Simulation summary

[optPBE-vdW] CeCoGe3 (I4mm): mean density of states in a window of roughly ±0.2 eV centred on EF = 1.285 states/eV per atom
[LDA] SrTl3 (Pm-3m), (111) surface, 16.9 Å film (remark: doubtful: it includes the strain energy of another functional's geometry): γ_surf = 0.52 J/m²
[PBEsol] Ge4C (C2/m), (110) surface, 7.2 Å film: mean density of states in a window of roughly ±0.2 eV centred on EF = 0.199 states/eV per atom
[r2SCAN+D3(BJ)-ATM+SOC] Ta3W (P4/mmm, no. 123): mean density of states in a window of roughly ±0.4 eV centred on EF = 1.060 states/eV per atom
[PBEsol+D3(BJ)] CdSSeZn (Pmn21, no. 31), (1 0 0) surface plane, 8.1 Å thick film (remark: doubtful: it includes the strain energy of another functional's geometry): γ_surf = 0.64 J/m²
[HSE06] Al3Cu2PtZr3 (P-62m, no. 189), (10-10) surface plane, 5.7 Å thick film: mean density of states in a window of roughly ±0.2 eV centred on EF = 0.669 states/eV per atom
[r2SCAN] Pb2SSe3Sn2 (R-3m, no. 166), neutral vacant S site, 32-atom simulation cell: calculated electronic gap between occupied and empty levels = 0.000 eV
[PBEsol] BaIrO6Sc (P312, no. 149): bulk modulus = 84 GPa
[r2SCAN+D3(BJ)] MoVS3Te (P-6m2), neutral S-on-Te antisite, 36-atom cell: average nearest-neighbor outward relaxation at the defect site = -0.056 Å, largest displacement magnitude among host-lattice atoms = 0.056 Å
[HISS] AlCuMg14 (P-6m2, no. 187): mean density of states in a window of roughly ±0.4 eV centred on EF = 0.275 states/eV per atom
[LDA (VWN)] hcp cobalt metal, (0001) surface plane, 13.9 Å thick film: magnetic moment = 1.58 μ_B/atom
[r2SCAN] GaNi2V (P4/mmm, no. 123): ΔEf = -0.26 eV/atom
[rSCAN] Ba2CaS3 (P-3m1, no. 164), substitutional La on the Ba site, 25% La-doped (remark: doubtful): net spin magnetic moment per cell = 0.225 μB, max. atomic spin moment ms = 0.048 μB
[HSE06] Au3Ni8Sc (R3m, no. 160), neutral vacant Au site (next to 1 Au, 12 Ni and 3 Sc), 36-atom simulation cell: mean density of states in a window of roughly ±0.4 eV centred on EF = 0.621 states/eV per atom
[PBEsol] Mg2Se3TeZn2 (Cm, no. 8), (0 1 0) surface plane, 10.4 Å thick film: γ_surf = 0.41 J/m²
[HSE06] Al2NiTi (P3m1, no. 156), (11-20) surface plane, 5.6 Å thick film: vacuum work function = 3.74 eV